Si3≡C• dangling bond near the SiO₂/4H-SiC polar-face interfaces, model 4, 0.8 Å into the 4H-SiC from interface 2, the C face, (000-1), of 4H-SiC against SiO2, total charge 0, reaction: C• + H2 → C-H + H
functional: RPBE
remark: one path at one site in one model; the reactants have a lower arrangement; the same calculation in HSE06 missed its lab check
E_IS relative to neutral DB + H₂(g): 1.27 eV